Computed values

Formula, Case, Method, Remark, Result
amorphous InGaZnO4 (cooled at 3 K/ps), "In atom (bonded to 6 O; 2.61 Å from the defect) at interstitial H (charge +1; as a hydroxyl; nearest metals In at 2.6 Å, Zn at 2.6 Å, In at 2.6 Å, Ga at 2.7 Å and Zn at 2.9 Å)", LAK on r2SCAN geometries, "such values missed their lab check, which had only other elements; a learned potential made the glass; includes a lasting rearrangement of the glass", indium-115 quadrupolar coupling C_Q -180 MHz
amorphous 4:1:1 indium-gallium-zinc oxide, "In atom (bonded to 5 O; 3.65 Å from the defect) at interstitial H (charge -1; as a hydroxyl; nearest metals In at 2.4 Å, Zn at 2.5 Å, In at 2.5 Å, In at 2.8 Å and In at 2.9 Å)", HSE06 on r2SCAN geometries, "such values missed their lab check, which had only other elements; a learned potential made the glass; metals trap two of the electrons, and in HSE06 such forms are almost never as stable as charge +1; includes a lasting rearrangement of the glass", indium-115 quadrupolar coupling C_Q 260 MHz
amorphous 3:1:2 indium-gallium-zinc oxide, "In atom (bonded to 6 O; to 5 O without the defect; 3.88 Å from the defect) at interstitial H (charge -1; as H on metal; nearest metals In at 1.8 Å, In at 2.0 Å, In at 2.8 Å, In at 3.0 Å and In at 3.4 Å)", DFT-r2SCAN, "such values missed their lab check, which had only other elements; a learned potential made the glass; usually not the lowest form at this charge; includes a lasting rearrangement of the glass", indium-115 quadrupolar coupling C_Q 403 MHz; quadrupole asymmetry parameter η 0.25
amorphous 5:1:6 indium-gallium-zinc oxide, "In atom (bonded to 6 O; 2.63 Å from the defect) at interstitial H (charge +1; as a hydroxyl; nearest metals Zn at 2.6 Å, Zn at 2.6 Å, In at 2.6 Å, Zn at 2.8 Å and Zn at 2.8 Å)", LAK on r2SCAN geometries, "such values missed their lab check, which had only other elements; a learned potential made the glass; includes a lasting rearrangement of the glass", indium-115 quadrupolar coupling C_Q 93 MHz
amorphous 4:2:3 indium-gallium-zinc oxide, "In atom (neighbours O at 2.07, 2.12, 2.18 and 2.19 Å; H at 1.78 Å; nearest metal Zn at 3.20 Å; 1.78 Å from the defect) at interstitial H (charge -1; as H on metal; nearest metals In at 1.8 Å, Zn at 1.8 Å, Ga at 2.8 Å, In at 2.9 Å and Zn at 3.0 Å)", HSE06 on r2SCAN geometries, "such values missed their lab check, which had only other elements; a learned potential made the glass; usually not the lowest form at this charge; the sign means little, as η is near 1", indium-115 quadrupolar coupling C_Q -228 MHz; quadrupole asymmetry parameter η 0.95
amorphous 3:1:1 indium-gallium-zinc oxide, "In atom (bonded to 5 O; 2.68 Å from the defect) at interstitial H (charge -1; as H on metal; nearest metals Zn at 1.7 Å, In at 1.9 Å, Zn at 2.3 Å, In at 2.7 Å and In at 3.3 Å)", LAK on r2SCAN geometries, "such values missed their lab check, which had only other elements; a learned potential made the glass; usually not the lowest form at this charge; includes a lasting rearrangement of the glass", indium-115 quadrupolar coupling C_Q 154 MHz
amorphous 10:1:1 indium-gallium-zinc oxide, "In atom (bonded to 6 O; to 7 O without the defect; 2.60 Å from the defect) at interstitial H (charge +1; as a hydroxyl; nearest metals In at 2.5 Å, In at 2.6 Å, In at 2.7 Å, In at 2.9 Å and In at 3.1 Å)", DFT-r2SCAN, "such values missed their lab check, which had only other elements; a learned potential made the glass; includes a lasting rearrangement of the glass", indium-115 quadrupolar coupling C_Q 137 MHz; quadrupole asymmetry parameter η 0.65
amorphous In-Zn oxide (In:Zn = 2:1), "In atom (bonded to 5 O; to 6 O without the defect; 3.59 Å from the defect) at interstitial H (charge +1; as a hydroxyl; nearest metals In at 2.6 Å, In at 2.6 Å, Zn at 2.7 Å, Zn at 2.8 Å and Zn at 3.0 Å)", DFT-r2SCAN, "such values missed their lab check, which had only other elements; a learned potential made the glass; includes a lasting rearrangement of the glass", indium-115 quadrupolar coupling C_Q -234 MHz; quadrupole asymmetry parameter η 0.43